DFT results

Ga₂Al₄PNAs₄ in Cm, no. 8
functional: DFT-LDA
remark: doubtful: it includes the strain energy of another functional's geometry
energy of mixing from GaAl2NAs2 and GaAl2PAs2 in the Imm2 structure: 19.93 meV/atom